La6ZnBi2 (P-62m) was studied in HSE, where its density of states within about 0.4 eV of the Fermi energy equals 1.082 states/eV per atom. Cu(i)⁰ in Pb2CdSnSe4 (R-3m) (vs. pure elements, 32 atoms/cell) was studied in GGA-PBEsol (remark: doubtful), where its defect formation enthalpy ΔHf equals 0.87 eV. the (100) Ca3PdZn8 surface (C2/m) (13.1 Å thick film) was studied in HSE, where its E_vac − EF equals 3.24 eV. Within MACE-MPA-0 (machine-learned potential), the (100) Zr2AgAl surface (I4/mmm) (8.6 Å thick film) is found to have an E_surf of 1.52 J/m^2. G-phase MnAl12 was studied in r2SCAN-L, where its density of states within about 0.4 eV of the Fermi energy equals 0.299 states/eV per atom. Within r²SCAN, the (11-20) RbTlZn2Sb2 surface (P-3m1) (9.0 Å thick film) is found to have a CBM depth below vacuum of 3.01 eV. Na(Li) in Li2Sn2Se3 (P-1) (sublattice concentration 1/10) was studied in OFR2 (remark: doubtful: it includes the strain energy of another functional's geometry), where its energy of substitution equals 0.51 eV. Within r2SCAN+rVV10, Na(In) in WZ indium phosphide (sublattice concentration 1/18) (remark: doubtful: the moment doesn't fit the electron count, so bands are partly filled on this k-mesh) is found to have a net spin magnetisation per cell of 1.25 μ_B and a largest local magnetic moment (spin contribution) of 0.191 μ_B. Within HSE12s, the (10-10) Pd5Sn surface (R32) (6.9 Å thick film) is found to have an E_vac − EF of 4.72 eV. Fe(Ni) (12-fold site) in TiNi5Si (P4/mmm) (sublattice concentration 1/20) was studied in GGA-PBEsol, where its density of states within about 0.4 eV of the Fermi energy equals 0.456 states/eV per atom. Within HSE, SrPdIn (Pnma) is found to have a theoretical bandgap energy of 0.00 eV. Within BEEF-vdW, Mg substituting for Si in FeB-type TiSi (Pnma) (6.25% Mg) is found to have a density of states within about 0.4 eV of the Fermi energy of 0.496 states/eV per atom. Within r2SCAN+SOC, BaMgZn2Ga2 (P-3m1) is found to have a mean atomic volume of 22.1 Å³ per atom. Rb6Li2Ag4Bi3Sb (Cm) was studied in r²SCAN, where its mean atomic volume equals 36.2 Å³ per atom. Nb8FeS9 (R3m) (closely spaced impurity pair) was studied in PET-OMat-S (machine-learned potential), where its E(pair) − E(isolated defects) equals 0.185 eV. BaCuCrTeS2 (P21/m) was studied in r²SCAN, where its enthalpy of formation equals -1.15 eV per atom. Cs2K2OsO4 (C2/m) was studied in MACE-MPA-0 (machine-learned potential), where its enthalpy of formation equals -1.35 eV per atom. Within r²SCAN, As(Si) in ordered Ge0.75Si0.25 (R-3) (sublattice concentration 1/16) is found to have a density of states within about 0.4 eV of the Fermi energy of 0.184 states/eV per atom. Within PBEsol+SOC, ZrCo2Al (Fm-3m) is found to have a density of states within about 0.4 eV of the Fermi energy of 0.605 states/eV per atom, a largest local magnetic moment (spin contribution) of 0.556 μ_B and a maximum absolute site-resolved orbital moment m_orb of 0.017 μ_B. Within GGA-PBEsol, a neutral Ti-on-Ni antisite in Hf2TiNi4Ge4 (Immm) (33-atom cell) is found to have a density of states within about 0.4 eV of the Fermi energy of 0.553 states/eV per atom. Within LDA, In(Ru) in ruthenium diboride (RuB2) (Pmmn) (sublattice concentration 1/8) is found to have a density of states within about 0.4 eV of the Fermi energy of 0.305 states/eV per atom. A slab cut parallel to the (100) plane of CaNiPN (thickness t ≈ 7 Å (ordered-cell indices)) was studied in GGA-PBEsol, where its unit-cell parameter a equals 3.620 Å, its unit-cell edge length b equals 8.080 Å, its ⟨dNN⟩ equals 1.937 Å and its separation of the outermost nuclei along the surface normal equals 5.566 Å. Ga4B2N4AsP (Cm) was studied in vdW-DF-cx (remark: doubtful), where its electron effective mass m* equals 0.21 m_0. Within GGA-PBEsol, the (100) surface of In4SbSe3 (I4/mmm) (14.7 Å film) is found to have an E_vac − EF of 4.20 eV.